Calculated properties

| formula | space group | case | functional | remark | result |
|---|---|---|---|---|---|
| Ba5Ga2Al3Sn | P-6m2, No. 187 | Cd_Ga, 12.5% Cd substitution | DFT (r2SCAN) | doubtful | electronic DOS in a window of about ±0.4 eV centered on the Fermi energy 0.335 states/eV per atom |
| CaRhGeSi2 | I4mm | - | DFT-PBEsol | - | electronic DOS in a window of about ±0.4 eV centered on the Fermi energy 0.370 states/eV per atom |
| MgPdNiO4 | Imma, No. 74 | Pt_Pd, substituted fraction x = 1/4 | hybrid DFT (HSE06) | - | electronic DOS in a window of about ±0.4 eV centered on the Fermi energy 0.001 states/eV per atom; M_tot per cell 8 μ_B; max. atomic spin moment ms 1.732 μ_B |
| Nb14ZnSn | P4/mmm, No. 123 | Ta_Nb (site 1 of 5), substituted fraction x = 1/28 | DFT (r2SCAN) | - | electronic DOS in a window of about ±0.4 eV centered on the Fermi energy 1.018 states/eV per atom |